| crystal | system | method | remark | oxygen-17 quadrupolar coupling C_Q [MHz] | asymmetry ηQ of the quadrupole coupling tensor |
|---|---|---|---|---|---|
| amorphous InGaZnO4 with a low mass density of 5.53 g cm⁻³ | O atom (bonded to 3 In; 3.23 Å from the defect) at an O vacancy (charge 0; the missing O was bonded to 2 In and 2 Zn; nearest metals In at 1.6 Å, In at 1.9 Å, Zn at 2.4 Å, Zn at 3.1 Å and Ga at 3.6 Å) | DFT (r2SCAN) | such values missed their lab check; a learned potential made the glass | 4.06 | 0.13 |